crystal	symmetry	system	functional	remark	γ_surf [J m-2]	experiment
KNaSe(110)	F-43m	12.9-Å-thick slab	DFT-r2SCAN	-	0.25	-
BaCdPF(100)	P4/nmm	8.7-Å-thick slab	r2SCAN+D3(BJ)	-	0.87	-
CoCu2(0001)	P-3m1	19.0-Å-thick slab	WC	doubtful: it includes the strain energy of another functional's geometry	1.74	-
rock-salt SrO(110)	Fm-3m	3.6-Å-thick slab	DFT-PBE	doubtful: it includes the strain energy of another functional's geometry	0.87	-
WTiO4(010)	Cmmm	10.4-Å-thick slab	DFT (LDA)	doubtful: it includes the strain energy of another functional's geometry	1.08	-
L10 AuCu(110)	-	16.0-Å-thick slab	DFT-r2SCAN	doubtful: it includes the strain energy of another functional's geometry	1.27	-
hexagonal GeSb2Te4	R-3m	(10-11) surface, 3.7 Å film	DFT-r2SCAN	doubtful: it includes the strain energy of another functional's geometry	0.34	-
InGaS3	R3c	(11-20) surface, 6.4 Å film	PBEsol+D3	doubtful: it includes the strain energy of another functional's geometry	0.70	-
Cd5STe4	R3m	(11-20) surface, 4.6 Å film	DFT-PBE	-	0.15	-
CrTiN2(110)	P4/mmm	6.2-Å-thick slab	DFT-PBEsol	-	1.40	-
Pb5SnSe6(010)	C2/m	19.3-Å-thick slab	DFT-PBEsol	-	0.42	-
Li4NH(001)	I4_1/a	4.9-Å-thick slab	LAK	doubtful: it includes the strain energy of another functional's geometry	0.80	-
Fe(001)	Fm-3m	18.7-Å-thick slab	DFT-PBEsol	doubtful	3.81	Fe (phase not stated): mean surface energy = 2.08 J/m² (at melting point)
TaNbAl6	C2/m	(010) surface, 7.7 Å film	SevenNet-0 (machine-learned potential)	-	1.52	-
MoCu2Al(110)	P4/mmm	7.9-Å-thick slab	PET-OMAD-S (machine-learned potential)	-	1.70	-
TiTaO4	I41md	(110) surface, 7.1 Å film	MACE-MPA-0 (machine-learned potential)	-	0.76	-
ordered Zn0.5Hg0.5Te(11-20)	R3m	11.3-Å-thick slab	PBE+D3(BJ)	doubtful: it includes the strain energy of another functional's geometry	0.32	-
orthorhombic Ta3N5(001)	-	5.1-Å-thick slab	DFT-PBEsol	-	2.09	-
beta-Si3N4	P63/m	(0001) surface, 7.3 Å film	PBE+D3(BJ)	doubtful: it includes the strain energy of another functional's geometry	3.08	Si3N4 (phase not stated): mean surface energy = 1.8 J/m² (clean powder)
ZrHf3O8	Cmmm	(100) surface, 10.3 Å film	DFT-PBEsol	-	1.22	-
LiZnSb	P63mc	(11-20) surface, 8.7 Å film	DFT (LDA)	-	0.64	-
wurtzite ZnTe	P63mc	(11-20) surface, 8.5 Å film	PET-OMAD-S (machine-learned potential)	-	0.28	ZnTe (F-43m): surface energy = 0.56 J/m² ((110) face, fracture energy, fracture experiments)
WC-type NbN(11-20)	P-6m2	5.9-Å-thick slab	DFT-PBE	-	2.82	-
SrMg2FeH8(10-10)	P-3m1	11.7-Å-thick slab	DFT-PBEsol	doubtful	0.64	-